{"formula": "HfNI", "sg": "Pmmn", "xc": "r2SCAN meta-GGA", "E_form [eV/atom]": -1.66}
{"formula": "K3Rh9In3Sn8", "sg": "Pmm2, #25", "xc": "r2SCAN+rVV10", "E_form [eV/atom]": -0.36}
{"formula": "YGe3", "sg": "Cmcm, #63", "xc": "DFT-LDA", "E_form [eV/atom]": -0.55}
{"formula": "IrTa7Nb7ReO40", "sg": "P1, #1", "xc": "r2SCANh", "E_form [eV/atom]": -2.71}